Computed values

* Fe₂CoPt₂Ir₃ [Pmm2, no. 25], (010) biaxial strain, ε = -1%: DFT-PBEsol maximum first-shell bond length around iron 2.733 Å, relative change in the (010) interplanar spacing 1.059 %
* WMoS2Se2 [P-6m2]: GFN1-xTB (tight binding) (remark: doubtful: it relaxed to a cell whose proportions differ from the given one's by over 8%) bulk modulus 55 GPa